Simulation summary

We ran PBE0@PBE on SnCdO2 (P4mm) and found that its computed band gap is 1.75 eV.